Calculated properties

clean (111) surface of copper in comparison with amorphous SiO₂ bearing 4.1 OH per square nanometer, initial uptake of HfCl4 after the inhibitor pyridine (100 Pa; a layer with a one-molecule gap in each cell wherever it stays), precursor supplied at 10 Pa by transition-state theory on rev-vdW-DF2//r²SCAN+rVV10 (no better than guessing on published processes) (remark: this method missed its lab check on sticking probabilities; first steps on ideal surfaces, not a film's selectivity; one patch of a glass that a learned potential made; the limits are for a further step that takes 1 s or no time; the slab has a lower form; this approach missed its lab check on selectivity; uptake on Cu(111) is rough) -> log10 uptake-rate ratio, Cu(111) over SiO₂, at 150 °C (lower bound) -8.7, log10 uptake-rate ratio, Cu(111) over SiO₂, at 250 °C (lower bound) -9.8, log10 uptake-rate ratio, Cu(111) over SiO₂, at 350 °C (lower bound) -10.1, upper bound on log10 of the uptake-rate ratio, Cu(111) to SiO₂, at 150 °C 0.1, upper bound on log10 of the uptake-rate ratio, Cu(111) to SiO₂, at 250 °C 0.4, upper bound on log10 of the uptake-rate ratio, Cu(111) to SiO₂, at 350 °C 0.9